Calculations on ordered AlSe$_{0.5}$S$_{0.5}$ in P$\bar{6}$m2 with PBE+D3(BJ) yield a density of 2.985 g/cm³, a mean distance to the nearest neighbour of 2.382 Å, a lattice constant a of 3.636 Å, a lattice constant c of 16.03 Å and a mean distance from the Al site to its 4 nearest neighbours of 2.428 Å.
With DFT-PBEsol, we obtain for BiAlPAs in P3m1 a density of 5.226 g/cm³, a mean distance to the nearest neighbour of 2.510 Å, a lattice constant a of 3.941 Å, a lattice constant c of 8.076 Å and a mean distance from the Bi site to its 4 nearest neighbours of 2.901 Å.
Calculations on RbLaGe2O6 in P4/mmm with DFT-PBEsol yield a density of 6.815 g/cm³, a mean distance to the nearest neighbour of 2.061 Å, a lattice constant a of 3.844 Å, a lattice constant c of 7.677 Å and a mean distance from the Ge site to its 6 nearest neighbours of 1.932 Å.
With DFT-PBE, we obtain for Cu1 Ni2 Sn1 in Pm$\bar{3}$m a density of 9.169 g/cm³, a mean distance to the nearest neighbour of 2.553 Å and a lattice constant a of 6.010 Å.
Calculations on Ba2 Hf3 O9 Sr1 in Cmmm with DFT-PBE yield a density of 7.853 g/cm³, a mean distance to the nearest neighbour of 2.261 Å, a lattice constant a of 5.925 Å, a lattice constant b of 17.76 Å, a lattice constant c of 4.187 Å and a mean distance from the Hf site to its 6 nearest neighbours of 2.094 Å.
Calculations on ordered GaP$_{0.5}$As$_{0.25}$Sb$_{0.25}$ in Pm with DFT-PBE yield a density of 4.690 g/cm³, a mean distance to the nearest neighbour of 2.435 Å, a lattice constant a of 7.041 Å, a lattice constant b of 4.062 Å, a lattice constant c of 7.051 Å and a β of the conventional cell of 109.3 °.
Calculations on D022 VNi$_{3}$ with DFT-PBEsol yield a density of 8.756 g/cm³, a mean distance to the nearest neighbour of 2.460 Å, a lattice constant a of 3.480 Å, a lattice constant c of 7.112 Å and a mean distance from the Ni site to its 12 nearest neighbours of 2.479 Å. Measurements on VNi3 (I4/mmm) find a = 3.55 Å (TiAl3 type (DO22)).
Calculations on S2 Se4 Sn3 in P$\bar{3}$m1 (P-3m1 order with 33% unlike pairs) with r2SCAN+D3(BJ) yield a density of 5.399 g/cm³, a mean distance to the nearest neighbour of 2.655 Å, a lattice constant a of 3.771 Å and a lattice constant c of 18.39 Å.
With DFT-r2SCAN, we obtain for LiScF4 in R-3m a density of 3.217 g/cm³, a mean distance to the nearest neighbour of 2.103 Å, a lattice constant a of 3.675 Å, a lattice constant c of 16.94 Å and a mean distance from the Li site to its 8 nearest neighbours of 2.284 Å.
Calculations on inverse Heusler Mn$_{2}$NiSi with DFT-PBEsol (remark: not the ground state) yield a density of 7.431 g/cm³, a mean distance to the nearest neighbour of 2.426 Å, a lattice constant a of 5.602 Å and a mean distance from the Ni site to its 8 nearest neighbours of 2.426 Å.
With DFT (LDA), we obtain for ordered Rb$_{0.5}$Na$_{0.5}$PbBr$_{3}$ in P4/mmm a density of 4.371 g/cm³, a mean distance to the nearest neighbour of 3.112 Å, a lattice constant a of 5.744 Å, a lattice constant c of 11.54 Å and a mean distance from the Br site to its 2 nearest neighbours of 2.876 Å.
Calculations on TaReSn2S8 in Pmm2 with r2SCAN+D3(BJ) yield a density of 5.698 g/cm³, a mean distance to the nearest neighbour of 2.459 Å, a lattice constant a of 3.387 Å, a lattice constant b of 11.98 Å, a lattice constant c of 6.183 Å and a mean distance from the Re site to its 6 nearest neighbours of 2.402 Å.
Calculations on ordered W$_{0.5}$Mo$_{0.5}$N in P$\bar{3}$m1 with DFT-PBEsol yield a density of 12.91 g/cm³, a mean distance to the nearest neighbour of 2.148 Å, a lattice constant a of 2.833 Å and a lattice constant c of 22.79 Å.
With DFT-r2SCAN, we obtain for Ge2Bi2S5 in Cm a density of 5.250 g/cm³, a mean distance to the nearest neighbour of 2.511 Å, a lattice constant a of 12.50 Å, a lattice constant b of 5.556 Å, a lattice constant c of 8.720 Å and a β of the conventional cell of 130.9 °.
Calculations on tetragonal LiYO$_{2}$ in I4$_{1}$/amd with DFT-PBEsol yield a density of 4.233 g/cm³, a mean distance to the nearest neighbour of 2.223 Å, a lattice constant a of 4.407 Å, a lattice constant c of 10.33 Å and a mean distance from the Y site to its 6 nearest neighbours of 2.246 Å. In the lab, it shows a = 4.44, c = 10.3 Å (tetragonal, powder, metastable, quenched from above 900 C). In the lab, LiYO2 (phase not stated) shows a density of 4.12 g/cm³.
Calculations on ordered MgSe$_{0.8}$Te$_{0.2}$ in I$\bar{4}$m2 with DFT-PBEsol yield a density of 3.414 g/cm³, a mean distance to the nearest neighbour of 2.598 Å, a lattice constant a of 4.279 Å, a lattice constant c of 30.02 Å and a mean distance from the Mg site to its 4 nearest neighbours of 2.615 Å.